Computed values

## GaN, Sn substituting for Ga complexed with a missing Ga atom, charge -1, spin 1/2, about C1 symmetry, nucleus: Ga with 4 N at 1.92 to 1.95 Å, 1.93 Å from the atom with the most spin
DD-PBE0 on HSE06 geometries results
remark: the isotropic part lacks core polarization
Fermi contact term for ⁶⁹Ga: -93.0 MHz
b(⁶⁹Ga) (axial hf term, A∥ = a + 2b): 3.13 MHz